crystal & space group & case & theory & remark & formation energy [eV] \\
\hline
tetragonal Ca₂Pd₃Sb₄ (calcium palladium antimonide) & #139 & neutral missing Sb atom (V_{Sb}) (next to 2 Pd), 36-atom cell, from the pure elements & r2SCAN & - & 0.99 \\
orthorhombic TaNbFe₂B₂ (tantalum niobium iron boride) & #38 & neutral missing Ta atom (V_{Ta}), 30-atom cell, from the pure elements & r2SCAN & - & 4.60 \\
monoclinic CdHgZn₃Te₅ (cadmium mercury zinc telluride) & #8 & neutral interstitial Hg (Hgᵢ), 30-atom cell, from the pure elements & r²SCAN+D4 & - & 1.79 \\
ScAuGa & P-6m2 & neutral Sc vacancy (site 1 of 2), 36-atom cell, from the pure elements & rev-vdW-DF2 & doubtful: it includes the strain energy of another functional's geometry & 2.68 \\